Computed values

[r2SCAN+rVV10] Fm-3m SrS(100)/P4/nmm NaMgAs(001) stack: work of separation = 0.860 J/m², shortest distance across = 2.63 Å, interface dipole = 0.700 eV
[HSE06 hybrid DFT] F1 N1 Sr2 [I4₁/amd, tetragonal]: computed least direct gap = 2.09 eV, computed band gap with spin-orbit coupling = 2.00 eV
[r2SCAN+rVV10] Fm-3m Au(100)/Fm-3m Li₃Sb(100) stack (remark: this method failed a lab check: work of separation): work of separation = 1.85 J/m²
[r2SCAN+rVV10] I4/mmm Ba₂SnO₄(001)/P6₃/mmc SrIn₂P₂(0001) stack: work of separation = 0.485 J/m², shortest distance across = 2.17 Å, interface dipole = -2.97 eV
[r2SCAN+rVV10] Pm-3m FeCo(110)/Fm-3m Na₂Te(110) stack: shortest distance across = 2.79 Å, interface dipole = 2.27 eV
[r2SCAN+rVV10] Fm-3m MgO(100)/P6₃/mmc SrAgP(10-14) stack, lattice match 2: work of separation = 0.584 J/m², shortest distance across = 2.27 Å, interface dipole = -0.629 eV
[GGA-PBEsol] Be1 Ge2 Hf3 Sc3 [P-62m, hexagonal]: volume = 19.0 Å³ per atom
[HSE06 with spin–orbit coupling] CdTe/Cd0.5625Mg0.4375Te on CdTe(110): electron barrier from the first layer into the second = 0.379 eV, hole barrier from the first layer into the second = 0.282 eV, computed first layer's gap = 1.27 eV, computed second layer's gap = 1.93 eV
[r2SCAN+rVV10] P6₃/mmc AuSn(10-11)/Fm-3m SrS(100) stack: shortest distance across = 2.51 Å, interface dipole = 1.41 eV
[r2SCAN meta-GGA] Pb on Si(001): interface energy = 0.860 J/m²
[r2SCAN+rVV10] Fdd2 Ag2O3(010) on I-43d Bi4Ge3O12(100): work of separation = 1.29 J/m², shortest distance across = 1.89 Å, interface dipole = 0.426 eV
[r2SCAN+rVV10] F-43m GaP(111)A/P6₃mc ZnS(0001)B [4H polytype] stack, lattice match 2: work of separation = 2.32 J/m², shortest distance across = 2.26 Å, interface dipole = -0.837 eV
[r2SCAN+rVV10 with HSE06 band edges] I4/mmm In(001)/I-4 ZnIn₂Se₄(100) (remark: this method failed a lab check: a barrier's change between two metals on one substrate): electron barrier = 0.179 eV, hole barrier = 1.64 eV
[r2SCAN+rVV10] P6₃/mmc CuScO₂(10-10)/P6₃mc Al₄SiC₄(10-10) stack: work of separation = 1.83 J/m², shortest distance across = 1.78 Å, interface dipole = -0.902 eV
[GGA-PBEsol] P1 Zr3 (001) [Pnma, orthorhombic]: work function = 3.70 eV
[r2SCAN+rVV10] C2/c LiTa₃O₈(110)/F-43m CdS(110) stack: work of separation = 0.469 J/m², shortest distance across = 2.29 Å, interface dipole = -1.28 eV